Computed values

With DFT (PBEsol), we obtain for a two-dimensional structure of ordered Sn0.5Ge0.5Se1.25S0.75 (strained +1.2% along both in-plane axes) (remark: doubtful) an E_vac − E_CBM of 5.71 eV.
With DFT (r2SCAN), we obtain for a sheet of ZrPI (+1% biaxial strain in its plane) (remark: doubtful) an E_vac − E_CBM of 4.80 eV.
With hybrid DFT (HSE06), we obtain for a sheet of InS (+0.8% uniaxial strain in its plane, at right angles to a shortest lattice vector) an E_vac − E_CBM of 4.33 eV.
Calculations on a two-dimensional structure of zirconium disulphide (constrained to the SnS2 lattice) with MS2 yield an E_vac − E_CBM of 5.28 eV.
Calculations on a sheet of ZrSnS4 (+0.5% biaxial strain in its plane) with DFT (LDA) yield an E_vac − E_CBM of 6.59 eV.
Calculations on a two-dimensional structure of molybdenum(IV) oxide with PBE0@PBE yield an E_vac − E_CBM of 4.92 eV.
With PBEsol+D3, we obtain for a sheet of AgBP2S6 (+0.75% biaxial strain in its plane) (remark: doubtful: it relaxed to a cell whose proportions differ from the given one's by over 8%) an E_vac − E_CBM of 4.31 eV.
With DFT (PBEsol), we obtain for a two-dimensional structure of In1 Sb1 Te3 (remark: doubtful) an E_vac − E_CBM of 4.45 eV.